compound & case & theory & remark & result \\
\hline
low-cristobalite SiO$_{2}$ (101) facet terminated by single silanols at 4.9/nm² & O atom (in C4H10GaO3; bonded to H and O; donating an H bond to O) of the adsorbed product of the step O-GaEt2* + O3 → O-GaEt(CH2CH2-OOOH)* (earlier: GaEt3 binds at O-H and loses Et as C2H6), 0.61 nm⁻² coverage & PBEsol ΔSCF on r²SCAN+rVV10 geometries & its lab check passed, but had no case like this; the product may have lower forms; less sure, as electrons probably drifted into a level that the hole pulls down & O 1s core-level binding energy (CLBE, from the surface's pre-adsorption vacuum level, aligned to one measured peak) 538.57 eV; O 1s binding energy shift relative to the substrate peak 0.63 eV \\
monoclinic hafnium(IV) oxide & fluorine–titanium complex (F$_{\mathrm{O}}$–Ti$_{\mathrm{Hf}}$), charge -1, spin 1, on the O site with 3 Hf at a mean 2.08 Å, about C1 symmetry, nucleus: Ti with 6 O at 2.13 to 2.34 Å and 1 F at 2.22 Å, part of the defect and with the most spin & hybrid DFT (HSE06) & transition-metal guests' couplings missed their lab check; much of the isotropic part may be the PAW potential's error; the orbital term is left out, and may be large & ⁴⁷Ti principal hyperfine coupling constant (smallest in magnitude) 36.2 MHz; intermediate-magnitude principal value of the ⁴⁷Ti hyperfine tensor 43.3 MHz; largest-magnitude principal value of the ⁴⁷Ti hyperfine tensor 48.2 MHz; core-polarization contribution to the ⁴⁷Ti isotropic hyperfine coupling 51.0 MHz \\